{"formula": "Sn3GeS8", "case": "freestanding sheet, +3% uniaxial strain along the shortest lattice vector", "xc": "DFT-r2SCAN", "direction-averaged hole mass mh (harmonic mean) [m_0]": 0.607, "strain energy [meV per atom]": 7.331, "2D uniaxial stress σ (positive in tension) [N/m]": 2.021}
{"formula": "Se", "sg": "P3121", "case": "+3% biaxial strain in the (0001) plane, other dimensions held", "experiment": "unstrained Se (trigonal, P3121): hole mass 1.4 m_e (density-of-states)", "xc": "PBE+D3(BJ)", "direction-averaged hole mass mh (harmonic mean) [m_0]": 0.300, "strain energy [meV per atom]": 5.241, "average in-plane stress (tensile positive) [GPa]": 1.028}
{"formula": "monoclinic AgSrAsS3", "sg": "Cc", "xc": "SCAN", "remark": "doubtful", "direction-averaged hole mass mh (harmonic mean) [m_0]": 2.130}
{"formula": "tetragonal CsYCdN2", "sg": "P-4m2", "xc": "DFT (LDA)", "remark": "doubtful: the gap is so narrow that the bands may be inverted", "direction-averaged hole mass mh (harmonic mean) [m_0]": 1.532}
{"formula": "monoclinic GaAl3N4", "sg": "Cm", "xc": "DFT-PBEsol", "direction-averaged hole mass mh (harmonic mean) [m_0]": 0.658}
{"formula": "orthorhombic Na2LiS3", "sg": "Amm2", "case": "ε_biax = -2% in the (001) plane", "xc": "DFT-r2SCAN", "direction-averaged hole mass mh (harmonic mean) [m_0]": 0.877}
{"formula": "rhombohedral Li2TiMoO6", "sg": "R3", "case": "(11-20) biaxial strain, ε∥ = +3%, ε⊥ = 0", "xc": "DFT-PBE", "direction-averaged hole mass mh (harmonic mean) [m_0]": 2.357, "strain energy [meV per atom]": 11.72, "average in-plane stress (tensile positive) [GPa]": 5.650}
{"formula": "WMo3S8", "sg": "P-6m2", "xc": "rSCAN", "direction-averaged hole mass mh (harmonic mean) [m_0]": 0.670}
{"formula": "monoclinic NaSb", "sg": "P21/c", "xc": "DFT-PBEsol", "direction-averaged hole mass mh (harmonic mean) [m_0]": 0.586}
{"formula": "trigonal Ca3SnI8", "sg": "P3m1", "case": "ε_biax = +0.5% in the (0001) plane", "xc": "rev-vdW-DF2", "remark": "doubtful", "direction-averaged hole mass mh (harmonic mean) [m_0]": 2.644}
{"formula": "Ag2MgHgAs2S6", "sg": "P1", "case": "+1.5% uniaxial strain along [100], other dimensions held", "xc": "DFT-r2SCAN", "remark": "doubtful", "direction-averaged hole mass mh (harmonic mean) [m_0]": 1.199}
{"formula": "MgZn4O5", "sg": "I-4m2", "case": "-3% biaxial strain in the (100) plane", "xc": "DFT (LDA)", "direction-averaged hole mass mh (harmonic mean) [m_0]": 0.572}
{"formula": "Y3CF5", "sg": "P-62m", "xc": "GLLB-SC", "remark": "doubtful", "direction-averaged hole mass mh (harmonic mean) [m_0]": 0.789}
{"formula": "rhombohedral In3AlPAs3", "sg": "R3m", "case": "ε_biax = -0.75% in the (0001) plane", "xc": "PBE+D3(BJ)", "direction-averaged hole mass mh (harmonic mean) [m_0]": 0.092}
{"formula": "monoclinic WMoS2Se2", "sg": "Pm", "case": "(001) biaxial strain, ε∥ = +2%, ε⊥ = 0", "xc": "rev-vdW-DF2", "direction-averaged hole mass mh (harmonic mean) [m_0]": 0.718}
{"formula": "monoclinic In2GaAlN4", "sg": "Cm", "xc": "DFT-PBEsol", "direction-averaged hole mass mh (harmonic mean) [m_0]": 0.225}
{"formula": "LuYAl2O6", "sg": "P4/mmm", "case": "at 4.5 GPa", "xc": "LAK", "direction-averaged hole mass mh (harmonic mean) [m_0]": 0.763}
{"formula": "trigonal InScO3", "sg": "P3m1", "case": "ε_biax = -1.2% in the (11-20) plane", "xc": "GLLB-SC", "remark": "doubtful", "direction-averaged hole mass mh (harmonic mean) [m_0]": 1.525}
{"formula": "rhombohedral YIn2AlO6", "sg": "R3", "case": "+1.6% [0001] uniaxial strain, lateral dimensions fixed", "xc": "DFT-PBE", "direction-averaged hole mass mh (harmonic mean) [m_0]": 2.432, "strain energy [meV per atom]": 2.168, "uniaxial stress (+ tensile, − compressive) [GPa]": 3.417}
{"formula": "trigonal MgZn5O6", "sg": "P-3m1", "case": "-3% [11-20] uniaxial strain, lateral dimensions fixed", "xc": "DFT-PBE", "direction-averaged hole mass mh (harmonic mean) [m_0]": 1.065, "strain energy [meV per atom]": 8.484, "uniaxial stress (+ tensile, − compressive) [GPa]": -8.907}
{"formula": "Pb7S6Se", "sg": "C2/m", "case": "+2% uniaxial strain along [001], other dimensions held", "xc": "DFT-PBE", "direction-averaged hole mass mh (harmonic mean) [m_0]": 0.157, "strain energy [meV per atom]": 2.513, "uniaxial stress (+ tensile, − compressive) [GPa]": 1.521}
{"formula": "LaTaO4", "sg": "Cmmm", "xc": "WC", "direction-averaged hole mass mh (harmonic mean) [m_0]": 1.261}
{"formula": "Cd2Zn2S3Se", "sg": "P3m1", "xc": "PBE+D3", "direction-averaged hole mass mh (harmonic mean) [m_0]": 0.375}
{"formula": "tetragonal BaAl2TiO6", "sg": "I-42m", "xc": "RPBE", "direction-averaged hole mass mh (harmonic mean) [m_0]": 1.368}
{"formula": "Y2ScBiO6", "sg": "R3", "xc": "DFT-PBEsol", "direction-averaged hole mass mh (harmonic mean) [m_0]": 5.675}
{"formula": "orthorhombic HfSn3O8", "sg": "Pmmm", "xc": "GLLB-SC", "direction-averaged hole mass mh (harmonic mean) [m_0]": 1.721}
{"formula": "trigonal InScAl2N4", "sg": "P3m1", "xc": "DFT-r2SCAN", "direction-averaged hole mass mh (harmonic mean) [m_0]": 0.851}
{"formula": "CaCdSSe", "sg": "Pmm2", "xc": "PW91", "remark": "doubtful", "direction-averaged hole mass mh (harmonic mean) [m_0]": 2.188}
{"formula": "tetragonal NaNbO3", "sg": "P4/mbm", "xc": "WC", "remark": "doubtful", "direction-averaged hole mass mh (harmonic mean) [m_0]": 1.650}
{"formula": "Al2PAs", "sg": "P-4m2", "xc": "DFT-PBEsol", "direction-averaged hole mass mh (harmonic mean) [m_0]": 0.290}
{"formula": "hexagonal GaInO3", "sg": "P63/mmc", "case": "using the ScInO3 cell parameters", "xc": "DFT-PBEsol", "direction-averaged hole mass mh (harmonic mean) [m_0]": 1.553}
{"formula": "rhombohedral RbBe2BO3F2", "sg": "R32", "xc": "GLLB-SC", "direction-averaged hole mass mh (harmonic mean) [m_0]": 2.087}